Compound, System, Theory, Remark, Result
a-InGaZnO4 model prepared by cooling at 270 K/ps, "Ga atom (bonded to 4 O; 3.52 Å from the defect) at an O vacancy holding one H (charge +1; as H on metal; the missing O was bonded to 1 In and 2 Ga; nearest metals Ga at 1.8 Å, Ga at 2.0 Å, In at 2.5 Å, In at 3.2 Å and Zn at 3.2 Å)", HSE06 on r²SCAN geometries, "such values missed their lab check; a learned potential made the glass; includes a lasting rearrangement of the glass; the sign means little, as η is near 1", ⁷¹Ga quadrupolar coupling constant C_Q 6.5 MHz
"SiH3OC(CH3)(CHC(CH3)(O))_ads → acac_ads + SiH3_ads on IrSi(011) (Si termination, b < a < c)", acac: acetylacetonate, rev-vdW-DF2, "this method missed its lab check; the path may rise further; it probably has a faster way to split; only an estimate, as no saddle converged; further bonds break past the saddle", energy of the activated complex relative to the reactant in the gas phase -0.76 eV